Computed values

DFT (PBEsol) gives a substitutional indium impurity at the aluminum site (next to 3 Al and 5 Au) in orthorhombic Sr-Au-Al compound Sr2Au5Al5 (Pmmm) (1 of 10 replaced) a DOS within ~0.4 eV of E_F of 0.377 states/eV per atom. HSE06+D3 gives a sheet of ZrSnS2Se2 (C2/m) (3 layers) a calculated minimum vertical band gap of 1.537 eV. DFT-LDA predicts that orthorhombic Sr4Pt2Cd6Al5Ga3 (Fmm2) has a calculated energy gap of 0.00 eV. DFT (PBEsol) predicts that tetragonal CmSe2 (P4/nmm) has an a of 4.049 Å and a length of lattice vector c of 8.306 Å.